Within PET-OMat-S (machine-learned potential), a two-dimensional (2D) nanosheet of cobalt dichloride (CoCl$_{2}$) (+1.2% in-plane biaxial strain) is found to have a lowest Γ-point phonon frequency excluding acoustic modes (imaginary reported as negative) of 142.3 cm-1.

Within DFT (LDA), hexagonal In$_{2}$TeSe (space group No. 187) is found to have a lowest Γ-point phonon frequency excluding acoustic modes (imaginary reported as negative) of 10.29 cm-1.

Within DFT-PBE, h-ScN (space group P63/mmc) is found to have a lowest Γ-point phonon frequency excluding acoustic modes (imaginary reported as negative) of 225.1 cm-1.

hexagonal-diamond germanium (uniaxially strained by +1.6% along [11$\bar{2}$0]) was studied in DFT-PBE, where its lowest Γ-point phonon frequency excluding acoustic modes (imaginary reported as negative) equals 51.41 cm-1.

trigonal MgZn$_{3}$S$_{4}$ (magnesium zinc sulfide) (space group No. 156) ((0001) plane strained biaxially by +3%) was studied in DFT-PBE (remark: doubtful), where its lowest Γ-point phonon frequency excluding acoustic modes (imaginary reported as negative) equals 35.96 cm-1.

orthorhombic InAl$_{3}$Sb$_{4}$ (indium aluminum antimonide) (space group No. 38) was studied in DFT-PBEsol, where its lowest Γ-point phonon frequency excluding acoustic modes (imaginary reported as negative) equals 33.21 cm-1.

Within PBE+D3(BJ), AgO4I (space group I-42m) (-2% biaxial strain in the (001) plane) is found to have a lowest Γ-point phonon frequency excluding acoustic modes (imaginary reported as negative) of 61.48 cm-1.

Within CHGNet 0.3.0 (machine-learned potential), orthorhombic SnGeO$_{4}$ (space group No. 65) ((010) plane strained biaxially by -3%) is found to have a lowest Γ-point phonon frequency excluding acoustic modes (imaginary reported as negative) of -48.33 cm-1.

Pd2GeSi (space group P21) was studied in PET-OMAD-S (machine-learned potential) (remark: doubtful: it relaxed to a cell whose proportions differ from the given one's by over 8%), where its lowest Γ-point phonon frequency excluding acoustic modes (imaginary reported as negative) equals 65.98 cm-1.

monoclinic NaBiSn$_{2}$O$_{6}$ (sodium bismuth tin oxide) (space group No. 12) was studied in MACE-MPA-0 (machine-learned potential), where its lowest Γ-point phonon frequency excluding acoustic modes (imaginary reported as negative) equals -73.93 cm-1.

Within PET-MAD-S 1.6 (machine-learned potential), hexagonal intermetallic HfZr (space group No. 187) is found to have a lowest Γ-point phonon frequency excluding acoustic modes (imaginary reported as negative) of 87.84 cm-1.

cubic SnC$_{7}$ (tin carbide) (space group No. 215) was studied in DFT-PBE, where its lowest Γ-point phonon frequency excluding acoustic modes (imaginary reported as negative) equals 303.2 cm-1.

Within PET-OMat-S+D3(BJ) (machine-learned potential), tetragonal Mg$_{5}$Se$_{4}$Te (space group No. 119) is found to have a lowest Γ-point phonon frequency excluding acoustic modes (imaginary reported as negative) of 39.26 cm-1.

Mg4MnO5 (space group I4/mmm) was studied in rigid-ion Morse (force field), where its lowest Γ-point phonon frequency excluding acoustic modes (imaginary reported as negative) equals 129.1 cm-1.

monoclinic WMo$_{3}$S$_{5}$Se$_{3}$ (space group No. 6) (shear strain of +6.75% between the [010] and [001] directions) was studied in GFN1-xTB (tight binding) (remark: doubtful: it relaxed to a cell whose proportions differ from the given one's by over 8%), where its lowest Γ-point phonon frequency excluding acoustic modes (imaginary reported as negative) equals 16.50 cm-1.

Within DFT (LDA), WC-type niobium(III) nitride (space group No. 187) ((0001) plane strained biaxially by +1.5%) is found to have a lowest Γ-point phonon frequency excluding acoustic modes (imaginary reported as negative) of 522.3 cm-1.

rhombohedral NaInS$_{2}$ (sodium indium sulfide) (space group No. 166) ((0001) biaxial strain, ε$_{∥}$ = +3%, ε$_{⊥}$ = 0) was studied in DFT-PBEsol, where its lowest Γ-point phonon frequency excluding acoustic modes (imaginary reported as negative) equals 106.5 cm-1.

AlPS2Te2 (space group C2) was studied in PET-OMAD-S+D3(BJ) (machine-learned potential), where its lowest Γ-point phonon frequency excluding acoustic modes (imaginary reported as negative) equals 28.89 cm-1.

A two-dimensional (2D) nanosheet of SnGeSe$_{2}$ (uniaxially strained by +2% along a shortest lattice vector, transverse dimensions unchanged) was studied in DFT-PBE, where its lowest Γ-point phonon frequency excluding acoustic modes (imaginary reported as negative) equals 59.01 cm-1.

tetragonal MgZn$_{3}$O$_{4}$ (magnesium zinc oxide) (space group No. 121) ((100) plane strained biaxially by -1.5%) was studied in rigid-ion Morse (force field), where its lowest Γ-point phonon frequency excluding acoustic modes (imaginary reported as negative) equals 171.0 cm-1.

tetragonal In$_{5}$P$_{4}$Sb (space group No. 82) was studied in GFN1-xTB (tight binding), where its lowest Γ-point phonon frequency excluding acoustic modes (imaginary reported as negative) equals 41.72 cm-1.

Within PET-MAD-S 1.6 (machine-learned potential), argutite (germanium oxide) (6 GPa) is found to have a lowest Γ-point phonon frequency excluding acoustic modes (imaginary reported as negative) of 160.3 cm-1.

trigonal SnSiGe$_{2}$ (space group No. 156) ((0001) plane strained biaxially by +3%) was studied in rVV10, where its lowest Γ-point phonon frequency excluding acoustic modes (imaginary reported as negative) equals 47.45 cm-1.

Within PET-OMAD-S (machine-learned potential), Ga3Li (space group Pm-3m) (-1.6% biaxial strain in the (111) plane) is found to have a lowest Γ-point phonon frequency excluding acoustic modes (imaginary reported as negative) of 84.41 cm-1.

Within SevenNet-l3i5 (machine-learned potential), tetragonal scandium orthotantalate (ScTaO$_{4}$) (space group No. 115) is found to have a lowest Γ-point phonon frequency excluding acoustic modes (imaginary reported as negative) of -147.0 cm-1.

SnSO4 (space group Pnma) (at 6 GPa) was studied in rVV10, where its lowest Γ-point phonon frequency excluding acoustic modes (imaginary reported as negative) equals 26.07 cm-1.

rhombohedral In$_{2}$GaAlP$_{4}$ (indium gallium aluminum phosphide) (space group No. 160) was studied in DFT-PBEsol, where its lowest Γ-point phonon frequency excluding acoustic modes (imaginary reported as negative) equals 44.70 cm-1.

rhombohedral GeSi$_{3}$ (space group No. 160) was studied in DFT-PBEsol, where its lowest Γ-point phonon frequency excluding acoustic modes (imaginary reported as negative) equals 88.41 cm-1.

Within vdW-DF-C09, HfPtS4 (space group P2/m) (+2% biaxial strain in the (100) plane, other dimensions held) is found to have a lowest Γ-point phonon frequency excluding acoustic modes (imaginary reported as negative) of -78.71 cm-1.

Within DFT-PBEsol, B3 zinc monoxide ((110) plane strained biaxially by -4.5%) is found to have a lowest Γ-point phonon frequency excluding acoustic modes (imaginary reported as negative) of 398.0 cm-1.

half-Heusler yttrium palladium bismuthide (space group No. 216) was studied in DFT-PBE, where its lowest Γ-point phonon frequency excluding acoustic modes (imaginary reported as negative) equals 122.3 cm-1.

Within PET-MAD-S 1.6 (machine-learned potential), HfTiW2Mo2 (space group Imm2) is found to have a lowest Γ-point phonon frequency excluding acoustic modes (imaginary reported as negative) of 129.3 cm-1.